First-principles data

crystal	space group	method	net magnetic moment [μB per atom]
Y2MnCuC	P4/mmm, no. 123	r²SCAN	0.0
MnGaNbO6	P42nm, no. 102	r2SCAN+U	0.0
CsSn2VBr8	P-1	r2SCAN+U+rVV10	0.2
V3SiS6	P63/mcm, no. 193	r²SCAN	0.0